Relaxed structures from a DFT study of interstitial Na at the Zn core of the 30° Shockley partial in ZnTe (F-43m)

They can include metastable forms and reference structures, such as a clean host or a free molecule. Learned potentials proposed many of the starting structures, and made any amorphous part.

The defect in the dipole's cell (NaTe288Zn288, charge -2, net moment 1 μB), relaxed in r2SCAN:
577
Lattice="23.1802 -21.2111 1.0321 21.8721 21.2111 -1.1864 0 0 17.2967" pbc="T T T"
Te 11.876 10.118 -0.571
Zn 29.39 11.076 -0.522
Te 29.389 13.699 -0.484
Te 16.929 6.584 -0.394
Te 24.455 6.615 -0.363
Zn 19.426 7.468 -0.358
Zn 26.938 7.511 -0.426
Te 19.413 10.121 -0.378
Te 26.91 10.152 -0.434
Zn 14.385 10.991 -0.448
Zn 21.911 11.013 -0.376
Te 14.417 13.654 -0.427
Zn 24.422 14.564 -0.376
Zn 24.528 3.97 -0.289
Te 21.924 13.662 -0.341
Zn 16.928 14.532 -0.349
Te 24.462 17.207 -0.295
Zn 19.503 18.087 -0.241
Zn 22.219 0.433 -0.096
Zn 14.733 0.343 -0.006
Zn 19.895 -3.102 0.099
Zn 27.428 -3.106 0.117
Te 17.422 -3.99 0.168
Te 32.595 -3.886 0.234
Te 15.005 -7.525 0.36
Zn 32.573 -6.565 0.351
Zn 12.474 -3.082 0.358
Zn 10.017 -6.63 0.597
Te 10.001 -4.023 0.649
Zn 35.142 -3.061 0.705
Te 40.172 -4.026 0.777
Zn 5.091 -3.088 0.821
Te 42.84 -0.466 0.93
Te 5.183 -0.439 0.94
Zn 40.377 0.441 1.004
Zn 2.737 0.459 1.047
Te 35.296 -0.425 1.145
Te 40.541 3.089 1.217
Zn 5.514 3.978 1.286
Zn 35.63 4.058 1.393
Te 35.665 6.685 1.432
Zn 8.107 7.477 1.482
Te 10.687 2.975 1.566
Te 33.14 3.255 1.583
Zn 30.66 7.576 1.604
Te 30.649 10.201 1.618
Zn 13.169 3.902 1.715
Te 13.151 6.576 1.669
Te 28.2 6.625 1.723
Te 15.65 10.118 1.725
Zn 25.66 11.035 1.736
Zn 28.155 14.585 1.695
Zn 28.269 3.979 1.803
Te 20.702 6.602 1.812
Zn 15.653 7.455 1.755
Zn 23.192 7.49 1.799
Te 23.167 10.137 1.783
Zn 18.152 11 1.781
Te 18.175 13.654 1.815
Te 25.662 13.676 1.773
Zn 20.678 14.547 1.827
Te 30.866 -0.443 1.881
Te 18.284 3.068 1.869
Te 25.795 3.082 1.874
Zn 20.769 3.952 1.887
Te 20.731 17.196 1.913
Zn 23.235 18.105 1.881
Zn 11.169 0.301 1.983
Zn 25.964 0.44 2.034
Te 23.493 -0.456 2.073
Zn 18.494 0.426 2.086
Zn 23.654 -3.101 2.247
Te 16.046 -0.475 2.163
Te 26.153 -18.101 2.299
Zn 21.169 -17.22 2.336
Te 21.169 -3.983 2.268
Te 28.723 -3.972 2.307
Zn 16.165 -3.111 2.336
Zn 31.224 -3.053 2.32
Te 21.246 -14.572 2.406
Te 28.754 -14.571 2.408
Zn 23.751 -13.685 2.382
Te 23.773 -11.033 2.4
Zn 18.775 -10.15 2.442
Zn 26.279 -10.155 2.414
Te 18.748 -7.511 2.414
Te 26.267 -7.502 2.371
Zn 21.236 -6.627 2.361
Zn 28.774 -6.625 2.419
Zn 16.287 -13.668 2.501
Te 31.303 -11.059 2.5
Te 16.284 -11.033 2.525
Te 33.824 -7.491 2.544
Zn 13.754 -6.653 2.537
Te 13.714 -4.035 2.487
Zn 33.808 -10.169 2.603
Zn 11.281 -10.155 2.689
Te 11.266 -7.532 2.73
Zn 33.145 0.736 2.666
Zn 36.347 -6.657 2.761
Te 36.408 -4.002 2.854
Zn 8.808 -3.1 2.855
Zn 38.934 -3.126 2.948
Te 6.305 -3.997 2.957
Te 8.86 -0.474 3.088
Zn 44.073 0.449 3.111
Zn 6.441 0.484 3.094
Te 39.139 -0.475 3.151
Te 1.483 -0.45 3.195
Zn 36.674 0.417 3.323
Zn 39.304 3.984 3.396
Te 6.776 3.113 3.451
Te 36.821 3.084 3.518
Zn 9.365 3.926 3.639
Zn 34.421 7.566 3.615
Te 9.352 6.596 3.668
Zn 31.947 4.134 3.811
Te 31.915 6.746 3.755
Zn 11.872 7.45 3.811
Te 11.88 10.131 3.756
Zn 29.397 11.065 3.798
Te 29.391 13.692 3.84
Te 14.505 3.05 3.932
Te 29.53 3.08 3.943
Te 16.933 6.592 3.933
Zn 26.946 7.51 3.891
Te 19.414 10.125 3.945
Te 26.913 10.151 3.887
Zn 14.388 11.001 3.879
Zn 21.911 11.016 3.947
Te 14.415 13.662 3.902
Zn 24.422 14.565 3.946
Zn 16.994 3.937 4.013
Zn 24.531 3.966 4.029
Te 24.46 6.613 3.958
Zn 19.43 7.473 3.968
Te 21.924 13.663 3.981
Zn 16.925 14.538 3.98
Te 24.462 17.208 4.023
Zn 29.695 0.408 4.12
Te 22.052 3.077 4.06
Zn 19.498 18.09 4.089
Te 27.212 -0.453 4.212
Zn 22.235 0.433 4.223
Te 12.353 -0.5 4.312
Te 19.771 -0.459 4.256
Zn 14.786 0.422 4.313
Te 24.932 -3.98 4.425
Zn 19.904 -3.101 4.423
Zn 27.428 -3.092 4.442
Te 22.4 -18.111 4.488
Zn 24.917 -17.214 4.469
Te 24.997 -14.561 4.541
Te 22.498 -7.507 4.527
Zn 24.996 -6.627 4.523
Te 17.434 -3.994 4.497
Te 32.604 -3.864 4.549
Te 17.511 -14.579 4.647
Zn 20.004 -13.687 4.577
Zn 27.517 -13.687 4.572
Te 20.021 -11.04 4.598
Te 27.543 -11.026 4.582
Zn 22.517 -10.155 4.561
Te 30.069 -7.483 4.596
Zn 17.491 -6.63 4.58
Zn 12.455 -3.109 4.639
Zn 15.035 -10.156 4.701
Zn 30.061 -10.156 4.655
Te 15.012 -7.529 4.689
Zn 32.573 -6.542 4.672
Te 12.538 -11.018 4.836
Zn 10.022 -6.649 4.916
Te 10.002 -4.035 4.987
Zn 35.167 -3.091 5.026
Zn 33.22 0.712 5.02
Te 40.166 -4.02 5.111
Zn 5.092 -3.088 5.137
Te 5.191 -0.44 5.246
Te 42.828 -0.464 5.266
Zn 40.356 0.436 5.346
Zn 10.045 0.303 5.41
Zn 2.745 0.462 5.359
Te 35.51 -0.494 5.506
Te 40.538 3.088 5.541
Zn 5.53 3.974 5.625
Zn 35.643 4.062 5.701
Te 10.583 2.969 5.808
Te 35.674 6.69 5.753
Zn 8.116 7.46 5.839
Te 33.186 3.22 5.924
Zn 30.665 7.579 5.937
Te 30.65 10.204 5.95
Zn 13.133 3.821 6.048
Te 13.125 6.524 5.993
Te 28.201 6.632 6.045
Te 15.642 10.099 6.048
Zn 28.146 14.578 6.017
Zn 28.266 3.986 6.081
Te 20.705 6.603 6.135
Zn 15.627 7.43 6.08
Zn 23.195 7.489 6.118
Te 23.166 10.135 6.104
Zn 18.145 10.989 6.104
Zn 25.659 11.03 6.057
Te 18.176 13.645 6.136
Te 25.656 13.67 6.095
Te 18.292 3.069 6.196
Te 25.793 3.084 6.195
Zn 20.775 3.953 6.21
Zn 20.678 14.543 6.15
Te 20.737 17.193 6.234
Zn 23.242 18.104 6.203
Te 31.074 -0.379 6.277
Te 23.491 -0.455 6.402
Zn 18.501 0.425 6.399
Zn 25.96 0.44 6.357
Te 16.052 -0.467 6.477
Te 26.163 -18.101 6.621
Te 21.172 -3.982 6.596
Te 28.747 -3.948 6.624
Zn 16.154 -3.108 6.646
Zn 23.657 -3.099 6.571
Zn 31.245 -3.002 6.633
Zn 21.164 -17.22 6.66
Te 21.246 -14.571 6.729
Te 28.759 -14.575 6.739
Zn 23.751 -13.681 6.705
Te 23.776 -11.029 6.723
Zn 26.282 -10.146 6.736
Te 18.75 -7.508 6.742
Te 26.277 -7.491 6.693
Zn 21.238 -6.625 6.686
Zn 28.784 -6.605 6.735
Zn 16.293 -13.665 6.824
Te 31.305 -11.069 6.835
Zn 18.778 -10.148 6.767
Te 13.7 -4.016 6.803
Te 16.288 -11.031 6.852
Zn 33.805 -10.164 6.928
Te 33.821 -7.488 6.865
Zn 13.752 -6.634 6.852
Zn 11.281 -10.147 7.016
Te 11.267 -7.525 7.06
Zn 36.344 -6.662 7.099
Te 36.398 -4.009 7.205
Zn 8.767 -3.063 7.158
Te 6.287 -4.008 7.279
Zn 38.922 -3.123 7.283
Zn 6.479 0.396 7.415
Zn 44.092 0.449 7.428
Te 1.501 -0.451 7.514
Te 8.872 -0.508 7.547
Te 39.131 -0.47 7.52
Zn 36.674 0.478 7.673
Zn 39.326 3.995 7.724
Te 6.761 3.06 7.787
Te 36.836 3.122 7.851
Zn 34.42 7.557 7.932
Zn 9.351 3.794 7.985
Te 9.361 6.515 8.009
Zn 31.932 4.075 8.07
Te 31.922 6.707 8.08
Zn 11.86 7.436 8.128
Te 11.875 10.118 8.074
Zn 29.392 11.074 8.12
Zn 26.941 7.511 8.21
Te 26.911 10.153 8.21
Zn 14.386 10.986 8.202
Te 14.421 13.646 8.225
Te 29.389 13.698 8.162
Te 14.489 3.011 8.259
Te 29.498 3.119 8.263
Zn 16.967 3.924 8.327
Zn 24.53 3.97 8.347
Te 16.929 6.584 8.253
Te 24.456 6.615 8.281
Zn 19.426 7.468 8.288
Te 19.413 10.121 8.268
Zn 21.911 11.014 8.27
Te 21.924 13.662 8.305
Zn 16.93 14.528 8.301
Zn 24.422 14.564 8.27
Zn 29.719 0.485 8.361
Te 22.052 3.078 8.385
Te 24.463 17.207 8.351
Zn 19.508 18.085 8.41
Te 12.335 -0.553 8.506
Te 27.248 -0.444 8.522
Zn 22.223 0.434 8.544
Te 19.759 -0.457 8.582
Zn 14.731 0.343 8.64
Te 24.941 -3.973 8.748
Zn 19.897 -3.1 8.746
Te 22.404 -18.111 8.808
Zn 24.919 -17.215 8.787
Zn 25.002 -6.623 8.845
Te 17.423 -3.988 8.817
Zn 27.44 -3.089 8.754
Te 24.995 -14.561 8.863
Zn 20.011 -13.683 8.902
Zn 27.511 -13.683 8.892
Te 20.026 -11.036 8.923
Te 27.54 -11.022 8.904
Zn 22.522 -10.151 8.885
Te 22.504 -7.503 8.851
Te 30.064 -7.477 8.918
Zn 17.485 -6.625 8.904
Te 32.586 -3.877 8.879
Te 17.518 -14.571 8.973
Zn 15.031 -10.153 9.023
Zn 30.055 -10.145 8.973
Te 15.006 -7.523 9.008
Zn 32.572 -6.554 8.998
Zn 12.473 -3.082 9.005
Te 12.537 -11.025 9.159
Zn 10.017 -6.63 9.245
Te 10 -4.023 9.296
Te 40.178 -4.031 9.427
Zn 35.121 -3.068 9.354
Zn 5.091 -3.087 9.467
Te 42.862 -0.47 9.588
Te 5.184 -0.439 9.588
Zn 40.405 0.44 9.662
Zn 2.739 0.46 9.694
Te 35.296 -0.42 9.775
Te 40.556 3.089 9.866
Zn 5.514 3.978 9.933
Zn 35.654 4.062 10.042
Te 35.668 6.689 10.08
Zn 8.107 7.476 10.129
Te 10.687 2.975 10.213
Zn 30.659 7.585 10.238
Te 33.159 3.261 10.255
Te 13.151 6.575 10.316
Te 30.647 10.208 10.265
Zn 28.155 14.586 10.339
Zn 13.169 3.901 10.363
Zn 28.248 4 10.422
Te 28.195 6.642 10.37
Zn 15.653 7.452 10.403
Zn 23.191 7.492 10.441
Te 15.652 10.114 10.375
Te 23.167 10.138 10.429
Zn 18.154 10.996 10.429
Zn 25.659 11.036 10.38
Te 25.662 13.677 10.419
Te 18.282 3.069 10.515
Te 25.785 3.087 10.519
Zn 20.767 3.954 10.529
Te 20.7 6.603 10.458
Te 18.179 13.65 10.463
Zn 20.681 14.544 10.476
Zn 23.24 18.103 10.53
Te 30.883 -0.453 10.611
Zn 11.169 0.301 10.631
Te 20.736 17.193 10.562
Te 23.493 -0.455 10.715
Zn 18.49 0.426 10.728
Zn 25.963 0.443 10.657
Te 16.044 -0.474 10.809
Te 26.153 -18.101 10.946
Te 21.171 -3.982 10.916
Zn 23.657 -3.099 10.891
Zn 33.185 0.727 10.915
Zn 21.179 -17.217 10.985
Zn 23.754 -13.683 11.031
Te 23.775 -11.031 11.048
Te 26.269 -7.499 11.02
Zn 21.238 -6.626 11.008
Te 28.725 -3.97 10.954
Zn 16.164 -3.11 10.983
Zn 31.233 -3.084 10.985
Te 21.25 -14.57 11.055
Te 28.754 -14.571 11.055
Zn 16.291 -13.665 11.147
Te 31.303 -11.06 11.147
Zn 26.281 -10.153 11.062
Zn 18.776 -10.149 11.089
Te 18.749 -7.509 11.062
Zn 28.776 -6.627 11.065
Te 13.714 -4.034 11.135
Te 16.286 -11.031 11.174
Zn 33.81 -10.174 11.249
Te 33.826 -7.496 11.187
Zn 13.754 -6.652 11.185
Zn 11.28 -10.152 11.336
Te 11.266 -7.53 11.379
Zn 36.348 -6.661 11.409
Te 36.408 -4.003 11.497
Zn 8.808 -3.099 11.502
Te 6.305 -3.995 11.604
Zn 38.941 -3.136 11.595
Te 8.861 -0.474 11.737
Zn 6.441 0.484 11.742
Te 1.494 -0.452 11.847
Te 39.15 -0.484 11.804
Zn 44.088 0.449 11.765
Zn 36.692 0.406 11.901
Zn 39.327 3.988 12.041
Te 6.776 3.113 12.099
Te 36.846 3.073 12.159
Zn 9.365 3.925 12.287
Te 9.352 6.595 12.316
Zn 34.424 7.568 12.258
Zn 31.908 4.17 12.393
Te 31.907 6.77 12.404
Te 11.881 10.128 12.403
Zn 29.392 11.074 12.442
Zn 11.873 7.448 12.459
Zn 26.936 7.519 12.535
Te 26.909 10.158 12.535
Zn 14.389 10.998 12.528
Te 14.417 13.66 12.549
Te 29.389 13.699 12.487
Te 14.505 3.05 12.58
Te 29.499 3.12 12.586
Te 16.934 6.591 12.582
Te 24.454 6.617 12.604
Zn 19.431 7.472 12.617
Te 19.415 10.123 12.594
Zn 21.913 11.014 12.596
Te 21.926 13.662 12.631
Zn 16.93 14.531 12.627
Zn 24.424 14.563 12.595
Zn 29.61 0.472 12.726
Te 22.044 3.078 12.706
Zn 16.995 3.936 12.661
Zn 24.52 3.972 12.671
Te 24.465 17.207 12.673
Zn 19.504 18.087 12.737
Te 19.762 -0.46 12.899
Te 27.177 -0.456 12.859
Zn 22.223 0.435 12.858
Te 12.353 -0.499 12.96
Zn 14.786 0.422 12.961
Te 22.406 -18.111 13.139
Zn 24.921 -17.215 13.118
Te 17.432 -3.995 13.144
Te 24.93 -3.98 13.073
Zn 19.902 -3.102 13.07
Zn 27.428 -3.099 13.087
Te 24.998 -14.561 13.19
Zn 20.008 -13.686 13.225
Zn 27.518 -13.689 13.221
Te 20.021 -11.039 13.246
Te 27.541 -11.028 13.231
Zn 22.518 -10.155 13.21
Te 22.498 -7.507 13.175
Te 30.065 -7.49 13.245
Zn 17.49 -6.631 13.228
Zn 24.996 -6.629 13.171
Te 32.6 -3.897 13.205
Te 17.513 -14.578 13.294
Zn 15.035 -10.156 13.349
Zn 30.06 -10.163 13.303
Te 15.011 -7.529 13.337
Zn 32.575 -6.578 13.322
Zn 12.455 -3.108 13.287
Te 12.538 -11.017 13.484
Zn 33.118 0.727 13.517
Zn 10.021 -6.647 13.564
Te 10.002 -4.033 13.635
Zn 35.149 -3.106 13.654
Te 40.173 -4.028 13.756
Zn 5.094 -3.089 13.786
Te 42.834 -0.466 13.914
Te 5.195 -0.441 13.897
Zn 40.365 0.44 13.988
Zn 2.75 0.461 14.012
Te 35.41 -0.466 14.076
Zn 10.045 0.303 14.058
Te 40.544 3.088 14.192
Zn 5.532 3.974 14.274
Zn 35.662 4.043 14.33
Te 35.666 6.672 14.396
Te 10.584 2.969 14.456
Te 33.161 3.224 14.52
Zn 8.116 7.458 14.488
Te 13.126 6.524 14.642
Zn 30.645 7.601 14.578
Te 30.644 10.221 14.596
Zn 13.133 3.82 14.697
Zn 28.238 4.005 14.739
Te 28.188 6.645 14.695
Zn 15.628 7.43 14.729
Te 15.642 10.099 14.697
Zn 25.658 11.031 14.709
Te 25.656 13.67 14.746
Zn 28.146 14.579 14.667
Te 18.292 3.068 14.846
Te 25.775 3.09 14.842
Te 20.704 6.602 14.785
Zn 23.194 7.489 14.77
Te 23.166 10.135 14.755
Zn 18.146 10.988 14.754
Te 18.177 13.644 14.786
Zn 20.68 14.541 14.8
Te 30.999 -0.418 14.87
Zn 20.774 3.953 14.861
Te 20.738 17.192 14.884
Zn 23.244 18.103 14.853
Te 23.459 -0.46 15.043
Zn 18.501 0.424 15.048
Zn 25.912 0.448 14.993
Te 16.052 -0.468 15.126
Te 21.166 -3.986 15.244
Zn 23.65 -3.104 15.219
Te 26.165 -18.101 15.272
Zn 21.172 -17.219 15.311
Te 26.273 -7.495 15.342
Zn 21.234 -6.63 15.334
Te 28.738 -3.956 15.277
Zn 16.154 -3.108 15.294
Zn 31.248 -3.068 15.298
Te 21.246 -14.571 15.378
Te 28.76 -14.576 15.388
Zn 23.751 -13.682 15.354
Te 23.775 -11.03 15.371
Zn 18.774 -10.153 15.415
Zn 26.281 -10.149 15.385
Te 18.746 -7.513 15.39
Zn 28.782 -6.617 15.387
Zn 16.288 -13.673 15.47
Te 31.305 -11.072 15.484
Te 16.283 -11.039 15.499
Te 33.824 -7.497 15.517
Zn 13.752 -6.634 15.5
Te 13.7 -4.016 15.451
Zn 33.808 -10.173 15.577
Zn 11.281 -10.145 15.664
Te 11.266 -7.523 15.708
Zn 36.344 -6.656 15.738
Te 36.394 -3.995 15.836
Zn 8.768 -3.062 15.807
Te 6.288 -4.007 15.93
Zn 38.925 -3.133 15.922
Te 39.105 -0.475 16.136
Zn 6.481 0.395 16.066
Zn 44.092 0.448 16.079
Te 1.501 -0.452 16.164
Te 8.874 -0.507 16.197
Zn 36.654 0.452 16.321
Te 6.762 3.06 16.437
Zn 39.321 3.991 16.369
Te 36.822 3.107 16.495
Zn 9.352 3.795 16.634
Zn 34.428 7.555 16.58
Zn 31.901 4.129 16.735
Te 9.361 6.515 16.659
Te 31.915 6.735 16.71
Na 33.054 0.885 16.781
Zn 11.861 7.436 16.778
Te 14.49 3.011 16.908
Te 29.485 3.109 16.897
Zn 29.612 0.458 17.011
Te 22.051 3.076 17.037
Zn 16.968 3.924 16.977
Te 12.338 -0.553 17.156
Te 19.756 -0.459 17.233
Te 27.175 -0.463 17.151
Zn 24.919 -17.215 17.437
Te 24.93 -3.983 17.396
Te 22.404 -18.112 17.46
Te 24.995 -14.562 17.512
Zn 20.006 -13.687 17.55
Zn 27.511 -13.684 17.541
Zn 22.518 -10.156 17.534
Te 22.499 -7.509 17.499
Zn 24.996 -6.631 17.495
Te 17.51 -14.576 17.62
Te 20.021 -11.041 17.571
Te 27.539 -11.024 17.553
Zn 30.055 -10.148 17.622
Te 30.063 -7.48 17.568
Zn 17.484 -6.627 17.553
Zn 15.031 -10.154 17.671
Te 12.536 -11.027 17.804
